Calculated properties

anatase (TiO2) by PET-OMAD-S (machine-learned potential) => lowest optical phonon frequency at Γ (imaginary shown as negative) 125.1 cm-1
Sn2SiGe3 (P3m1) by GFN1-xTB (tight binding) => lowest optical phonon frequency at Γ (imaginary shown as negative) 20.19 cm-1
niobium phosphide (NbP) (I41md, no. 109), under 4 GPa by PBE => lowest optical phonon frequency at Γ (imaginary shown as negative) 183.2 cm-1
intermetallic Al2Re (P-3m1, no. 164) by RPBE => lowest optical phonon frequency at Γ (imaginary shown as negative) 112.9 cm-1